Computed values

Crystal, Case, Method, Remark, Emission bandwidth at 0 K for hole capture by a center of charge +5 [eV]
hexagonal lanthana, "C_O defect, total spin moment of 0 μB in the +6 charge state and 1 μB in the +5 charge state, with a metastable structure in the +5 charge state", HISS, it has rearranged away from the named sites; one charge is never the lowest (negative U); an unsure charge correction; one vibration describes it poorly; the host also self-traps holes; such values missed their lab check, 0.38